{"formula": "oxygen on Os(0001) at +5% strain", "xc": "RPA (VASP, free layers: 2, layers: 4)", "differential O chemisorption energy (1/2 → 1 ML) [eV]": -1.88}
{"formula": "adsorbed oxygen on a single-layer Co skin on Ir(111) (slab strained by -4.8%)", "xc": "RPA (GPAW)", "differential O chemisorption energy (1/2 → 1 ML) [eV]": -1.16}
{"formula": "O on Ru(0001) under +0.5% strain", "xc": "BEEF-vdW (Quantum ESPRESSO, free layers: 2, k points: 12, layers: 4)", "differential O chemisorption energy (1/2 → 1 ML) [eV]": -1.61}
{"formula": "O on Pt(111) under -0.5% strain", "xc": "RPA (VASP, free layers: 3, k points: 12, layers: 6)", "differential O chemisorption energy (1/2 → 1 ML) [eV]": 0.66}